DFT results

Compound, Case, Theory, Hirshfeld charge of Ru in the first reactant [e]
gas-phase oxygen transfer Ru(cymene) + N2O → RuO(cymene) + N2, cymene: p-cymene, ωB97X-V, 0.19